According to PBEsol on HSE06 geometries, Hf-site W complexed with Zr-site Al in hafnium zirconate (Pc) (polar orthorhombic phase, Hf and Zr in alternate (001) planes, charge -2, spin 3/2, about C1 symmetry, nucleus: Zr with 7 O at 2.05 to 2.24 Å, 3.42 Å from the atom with the most spin) has an integrated spin magnetization in the atom's Voronoi volume of 0.017 electrons.
According to DD-PBE0 on HSE06 geometries, Ir on Ti's site in tetragonal SrTiO3 (I4/mcm) (charge +1, spin 1, about C1 symmetry, nucleus: Sr with 12 O at 2.64 to 2.87 Å, 3.4 Å from the atom with the most spin) (remark: some of the distortion may be the host's own) has an integrated spin magnetization in the atom's Voronoi volume of 0.002 electrons.
At the PBEsol on HSE06 geometries level, Si-site Pd in zincblende SiGe (F-43m) (an ordered alloy, charge -1, spin 1/2, about C1 symmetry, nucleus: Ge with 4 Si at 2.40 to 2.41 Å, 6.13 Å from the atom with the most spin) (remark: not the lowest state that a search found; the ground state is unsure; sensitive to the k-mesh) shows an integrated spin magnetization in the atom's Voronoi volume of 0.017 electrons.
According to PBEsol on HSE06 geometries, Sb on a lattice site complexed with Pt on a lattice site in elemental silicon (charge 0, spin 1/2, about Cs symmetry, nucleus: Pt with 3 Si at 2.30 to 2.33 Å and 1 Sb at 2.55 Å, part of the defect and with the most spin) has an integrated spin magnetization in the atom's Voronoi volume of 0.169 electrons.
According to r2SCAN on HSE06 geometries, Hf-site Mg complexed with Hf-site Mg in polar orthorhombic hafnium(IV) oxide (Pca21) (charge -1, spin 1/2, about C1 symmetry, nucleus: Mg with 7 O at 1.95 to 2.35 Å, part of the defect, 2.06 Å from the atom with the most spin) (remark: this charge is never the stable one; the electron may be partly the host's own) has an integrated spin magnetization in the atom's Voronoi volume of -0.002 electrons.
At the r2SCAN on HSE06 geometries level, Si-site Ti complexed with Si-site As in 4H-carborundum (4H polytype, charge 0, spin 1/2, on the hexagonal site of Si and the quasi-cubic site of Si, about Cs symmetry, nucleus: Si with 4 C at 1.85 to 1.91 Å, 2.96 Å from the atom with the most spin, mean of 2 alike) shows an integrated spin magnetization in the atom's Voronoi volume of 0.008 electrons.
At the r2SCAN on HSE06 geometries level, an O monovacancy complexed with O-site N in cubic yttrium sesquioxide (Ia-3) (charge 0, spin 1/2, about C1 symmetry, nucleus: Y with 4 O at 2.19 to 2.38 Å and 1 N at 2.20 Å, 3.71 Å from the atom with the most spin) shows an integrated spin magnetization in the atom's Voronoi volume of 0.113 electrons.
According to DD-PBE0 on HSE06 geometries, Sn-site Zn complexed with Sn-site Sb in tetragonal rutile tin(IV) oxide (charge 0, spin 1/2, about Cs symmetry, nucleus: Sn with 6 O at 1.99 to 2.16 Å, 2.16 Å from the atom with the most spin) has an integrated spin magnetization in the atom's Voronoi volume of -0.006 electrons.
According to DD-PBE0 on HSE06 geometries, Zr-site Y complexed with Zr-site La in monoclinic zirconium(IV) oxide (P21/c) (charge -1, spin 1/2, about C1 symmetry, nucleus: Y with 7 O at 2.16 to 2.48 Å, part of the defect, 2.17 Å from the atom with the most spin) (remark: this charge is never the stable one) has an integrated spin magnetization in the atom's Voronoi volume of -0.008 electrons.
According to PBEsol on HSE06 geometries, Tc on a lattice site in cubic diamond (carbon) (charge +1, spin 1, about Td symmetry, nucleus: Tc with 12 C at 1.84 to 2.58 Å, part of the defect and with the most spin) has an integrated spin magnetization in the atom's Voronoi volume of 1.442 electrons.
At the HSE06 level, Pd on Ti's site in rutile TiO2 (P42/mnm) (charge -2, spin 1, about D2h symmetry, nucleus: Pd with 6 O at 2.10 to 2.16 Å, part of the defect and with the most spin) shows an integrated spin magnetization in the atom's Voronoi volume of 1.354 electrons, an atomic p spin population ρp (PAW sphere) of -0.003 electrons and a Nd↑ − Nd↓ in the atom's PAW sphere of 1.355 electrons.
At the r2SCAN on HSE06 geometries level, Al-site Li complexed with N-site C in aluminium nitride (charge -2, spin 1/2, about C3v symmetry, nucleus: C with 3 Al at 1.89 Å and 1 Li at 2.21 Å, part of the defect and with the most spin) shows an integrated spin magnetization in the atom's Voronoi volume of 0.695 electrons.
According to PBEsol on HSE06 geometries, La-site Cr in hexagonal lanthanum sesquioxide (P-3m1) (charge -2, spin 5/2, about C1 symmetry, nucleus: La with 7 O at 2.39 to 2.76 Å, 5.4 Å from the atom with the most spin) (remark: this charge is never the stable one; the ground state is unsure) has an integrated spin magnetization in the atom's Voronoi volume of 0.006 electrons.
At the HSE06 level, Si-site Rh in β-trisilicon tetranitride (charge -1, spin 1, about C1 symmetry, nucleus: Si with 4 N at 1.66 to 1.75 Å, 3.11 Å from the atom with the most spin) shows an integrated spin magnetization in the atom's Voronoi volume of 0.015 electrons, an atomic s spin population ρs (PAW sphere) of 0.001 electrons, an atomic p spin population ρp (PAW sphere) of 0.003 electrons and a Nd↑ − Nd↓ in the atom's PAW sphere of 0.006 electrons.
At the DD-PBE0 on HSE06 geometries level, Ge-site Hg in rutile germanium(IV) oxide (P42/mnm) (charge -1, spin 1/2, about D2h symmetry, nucleus: Hg with 6 O at 2.09 to 2.15 Å, part of the defect and with the most spin) shows an integrated spin magnetization in the atom's Voronoi volume of 0.314 electrons.
According to PBEsol on HSE06 geometries, S on a lattice site complexed with In on a lattice site in germanium (at the measured lattice, charge 0, spin 1/2, about C3v symmetry, nucleus: In with 3 Ge at 2.56 Å and 1 S at 2.65 Å, part of the defect, 4.03 Å from the atom with the most spin) (remark: the cell is far too small for this state; sensitive to the k-mesh) has an integrated spin magnetization in the atom's Voronoi volume of 0.008 electrons.